compound; space group; case; method; remark; a_iso(⁶⁷Zn) [MHz]; ⁶⁷Zn anisotropic hyperfine constant b (A∥ = a + 2b) [MHz]
wurtzite ZnO; P63mc; interstitial N, charge +1, spin 1, about Cs symmetry, nucleus: Zn with 3 O at 1.92 to 1.93 Å and 1 N at 2.07 Å, 2.07 Å from the atom with the most spin, mean of 2 alike; r2SCAN on HSE06 geometries; the isotropic part lacks core polarization; 1.04; 3.90
InGaZnO4; P2/m; Tc on Ga's site, Ga and Zn ordered in rows, charge +3, spin 1/2, about Cs symmetry, nucleus: Zn with 4 O at 1.91 to 2.07 Å, 3.34 Å from the atom with the most spin, mean of 2 alike; DD-PBE0 on HSE06 geometries; the isotropic part lacks core polarization; 1.50; 0.14